DFT results

| Compound | Symmetry | Functional | Magnetization M [Bohr magnetons per atom] |
|---|---|---|---|
| BrIN2Sr4 | R-3m | r²SCAN+rVV10 | 0.00 |